Calculated properties

DD-RSH-CAM gives interstitial B in Dy2O3 (space group Ia-3) a nearest-neighbour B–O distance, charge state -2 of 1.44 Å.